r²SCAN predicts that a Ga atom (bonded to 5 O; 3.95 Å from the defect) (the higher in shift of 2 such) at an O vacancy holding one H (charge -1; as H on metal; the missing O was bonded to 3 Ga; nearest metals Ga at 1.8 Å, Ga at 1.8 Å, Ga at 2.6 Å, Ga at 3.4 Å and Ga at 3.5 Å) in amorphous indium-gallium oxide (1:5 In:Ga) (remark: not checked against measurements; a learned potential made the glass; metals trap two of the electrons, and in HSE06 such forms are almost never as stable as charge +1; includes a lasting rearrangement of the glass; without the cell's charged background, about 0.2 eV higher per unit of positive charge; with the core hole its sign may differ) has an initial-state gallium 1s core-electron binding energy minus its mean value in the film without defects of 0.59 eV and an initial-state gallium 1s core-electron binding energy minus that of the same atom without the defect of 0.18 eV.
r²SCAN predicts that an O atom (bonded to 1 Ga and 2 Zn; 2.99 Å from the defect) at an O vacancy with one H 2.2 Å away (charge -1; as H on metal; the missing O was bonded to 2 Ga and 1 Zn; the metals nearest to the vacant site are Ga at 1.6 Å, Zn at 1.7 Å, Ga at 2.7 Å, Zn at 3.1 Å and Zn at 3.2 Å) in amorphous In-Ga-Zn-O (In:Ga:Zn = 1:1:2) (remark: not checked against measurements; a learned potential made the glass; metals trap two of the electrons, and in HSE06 such forms are almost never as stable as charge +1; includes a lasting rearrangement of the glass; without the cell's charged background, about 0.2 eV higher per unit of positive charge; with the core hole its sign may differ) has an initial-state oxygen 1s core-electron binding energy minus its mean value in the film without defects of -0.29 eV and an initial-state oxygen 1s core-electron binding energy minus that of the same atom without the defect of -0.02 eV.
r²SCAN gives Br trapped at a vacancy of Mo in MoN (Pnma) (remark: not checked against measurements; the small cell strains the interstitial, raising its energy; the small cell strains the trapped impurity, raising its energy) a base-10 logarithm of the number of vacancies per host atom needed to bind half of the bromine atoms at 100 °C of -33.5, a base-10 logarithm of the number of vacancies per host atom needed to bind half of the bromine atoms at 400 °C of -18.6 and a base-10 logarithm of the number of vacancies per host atom needed to bind half of the bromine atoms at 800 °C of -11.7.
r2SCAN+rVV10 gives a shorted metal-ferroelectric-metal structure of Pca2_1 Hf0.5Zr0.5O2(001) with N-terminated TiN(111) as top and bottom electrodes (8 cation planes thick, ordered alloy, rock-salt TiN strained to fit the film, abrupt single-domain model, polarization counted from cubic fluorite, with 1 O added for each outermost cation at its top interface, polarized away from the top interface) (remark: not checked against measurements; an electrode reconstructed; sensitive to spin; an electrode reconstructed in the reference capacitor) an n-type Schottky barrier shift at the top interface with respect to the stoichiometric case of 1.05 eV.
HSE06 predicts that the C(O)-Cu(i) complex in low quartz (SiO2) (spin magnetic moments of 1 and 0 μB in charge states 0 and -1, respectively, metastable in charge state 0) (remark: such energies were too low in their lab check) has a vertical optical emission energy, conduction band to defect, charge 0 before capture of 2.19 eV, a vertical defect-to-conduction-band transition energy, initial charge -1 of 4.78 eV, a vertical emission energy for radiative capture of a hole by the defect in charge state -1 of 3.04 eV and a vertical optical ionization energy, hole to the valence band, initial charge state 0 of 5.64 eV.
LAK on r2SCAN geometries gives an O atom (bonded to 2 In and 2 Ga; 3.28 Å from the defect) at an O vacancy (charge 0; the missing O was bonded to 1 In and 2 Zn; nearest metals Zn at 1.8 Å, In at 1.8 Å, Zn at 1.8 Å, In at 3.4 Å and In at 3.4 Å) in amorphous In-Ga-Zn-O (In:Ga:Zn = 1:3:2) (remark: such values missed their lab check; a learned potential made the glass) a ¹⁷O QCC (C_Q) of -3.11 MHz.
r²SCAN gives ZnO (P63mc) (wurtzite structure, under a constant hydrostatic pressure of 4 GPa, in tension along [2-1-10], other stresses relaxed, stress and strain counted from the hydrostatic state) a shortest interatomic distance d(Zn–O) at the highest stress for pairs that were neighbours before straining of 1.99 Å and a longest Zn-O distance at maximum stress among pairs that are neighbours in the undeformed lattice of 1.99 Å.
rev-vdW-DF2 predicts that Al(CH3CH(CH2)CH3)3 adsorbed on Al/Ni-terminated NiAl(110) precovered with 1.8 dmap per nm² (1.64 nm² cell, dmap: 1-dimethylamino-2-propoxide) has a longest Al–C bond in the adsorbed species of 1.99 Å and a longest intra-adsorbate C-C bond length of 1.55 Å.
harmonic transition-state theory on r2SCAN+rVV10//rev-vdW-DF2 predicts that the reaction TiBr4* → TiBr3* + Br* on Al-terminated γ-TiAl(110) precovered with 3.7 CH3CH(CH2)CH3 per nm² (lateral cell area: 1.37 nm²) (remark: the same calculation in rev-vdW-DF2 missed its lab check on clean surfaces' barriers; the surface itself rearranges; the layer rearranges into a higher form than its reference, and a lower one may exist; may include a further rebuilding of the surface; getting through the layer probably has a higher barrier; no saddle, as the path falls straight to the products; the slab's lower magnetic state isn't used; may be too fast, as any rise to the separated fragments isn't counted) has a log10 of the reactive uptake coefficient at 300 °C, excluding site blocking by the layer of -1.9.
HSE06 on r2SCAN geometries predicts that an O atom (bonded to 2 Ga and 2 Zn; 3.05 Å from the defect) at an O vacancy (charge 0; the missing O was bonded to 1 In, 1 Ga and 2 Zn; nearest metals Zn at 1.7 Å, In at 1.7 Å, Zn at 1.8 Å, Ga at 2.4 Å and Ga at 3.6 Å) in amorphous In-Ga-Zn-O (In:Ga:Zn = 1:4:1) (remark: such values missed their lab check; a learned potential made the glass) has a ¹⁷O QCC (C_Q) of 5.29 MHz.
DD-PBE0 on HSE06 geometries gives Se(O) in m-ZrO2 (charge +3, spin 1/2, on the O site with 3 Zr at a mean 2.09 Å, about C1 symmetry, nucleus: Zr with 7 O at 2.03 to 2.30 Å and 1 Se at 3.54 Å, 3.54 Å from the atom with the most spin) (remark: this charge is never the stable one; the isotropic part lacks core polarization) a b(⁹¹Zr) (axial hf coupling, A∥ = a + 2b) of -1.41 MHz.
TASK gives P replacing one Si atom near the interface of the Si4O5N2/Si(001) stack after H addition (3.5 angstroms inside the silicon from interface 1) (remark: one site in one model; one charge is only metastable; its depth differs with its charge; the same calculation in HSE06 missed its lab check) a +1/0 trap level above the silicon valence band edge of -0.44 eV.